DFT results

At the AM05 level, Hf2Ge (space group I4/mcm) shows an enthalpy of formation of -0.73 eV/atom.

According to PET-OMAD-S (machine-learned potential), monoclinic LaAlTeSe (space group No. 6) (3 + 3 superlattice) has an enthalpy of formation of -1.14 eV/atom.

According to MACE-MPA-0 (machine-learned potential), hexagonal HfTe2 (space group No. 186) has an enthalpy of formation of -0.86 eV/atom.

According to DFT-PBEsol, Eu2HFCl2 (space group P-4m2) (1 + 1 superlattice) has an enthalpy of formation of -2.39 eV/atom.

According to r2SCAN-L, Cr3Sn (space group Pm-3n) (remark: doubtful: it includes the strain energy of another functional's geometry) has an enthalpy of formation of 0.35 eV/atom.

According to vdW-DF3-opt1, rhombohedral ordered Mo1.5W1.5Si (space group No. 148) (2 + 2 superlattice) has an enthalpy of formation of -0.19 eV/atom.

According to PBEsol+D3(BJ)-ATM, trigonal TiNbC (space group No. 156) (3 + 3 superlattice) has an enthalpy of formation of -0.59 eV/atom.

According to DFT-r2SCAN, monoclinic InAl2NAsP (space group No. 7) (2 + 2 superlattice) has an enthalpy of formation of -0.53 eV/atom.

At the DFT-r2SCAN level, Nb2AgRuIr2Cu2 (space group Pmmm) (2 + 2 superlattice) shows an enthalpy of formation of -0.08 eV/atom.

At the BEEF-vdW level, Sr2La2CoRh (space group C2/m) (2 + 2 superlattice) shows an enthalpy of formation of -0.24 eV/atom.

At the SCAN+rVV10 level, BaSr3In4P4 (space group I4mm) (remark: doubtful: it includes the strain energy of another functional's geometry) shows an enthalpy of formation of -0.85 eV/atom.

At the WC level, AgCuAuI4 (space group I-4) shows an enthalpy of formation of -0.24 eV/atom.